Computed values

We ran the learned potential PET-OMat (on structures that it relaxed and DFT didn't) on colquiriite-type CaCrF6Li (ion: Ca, by: vacancy) and found that its vacancy-mediated Ca migration barrier (MLIP) is 1.46 eV and its activation energy for calcium migration in all three dimensions by the vacancy mechanism, from a machine-learned interatomic potential is 1.82 eV.
We ran the learned potential PET-OMat (on structures that it relaxed and DFT didn't) on Ca3Fe2O6 (space group I4/mmm) (ion: Ca, by: vacancy) and found that its vacancy-mediated Ca migration barrier (MLIP) is 0.64 eV.